Calculated properties

Task: estimate the r2SCAN meta-GGA result for Ti4CoPd (P4/mmm, No. 123).
Answer: μ0M 0.073 T and spin polarization at the Fermi level 5 %